{"formula": "Cs₂LiAl₃F₁₂", "sg": "R-3m", "case": "F self-interstitial", "xc": "r2SCAN with HSE06 band edges", "unpaired-electron count n_unp at a net charge of 0": 1, "unpaired-electron count n_unp at a net charge of -1": 0.00}
{"formula": "Sr₃MgPtO₆", "sg": "R-3c", "case": "substitutional N impurity at the O site", "xc": "r2SCAN with HSE06 band edges", "unpaired-electron count n_unp at a net charge of +1": 2, "unpaired-electron count n_unp at a net charge of 0": 1, "unpaired-electron count n_unp at a net charge of -1": 0.00}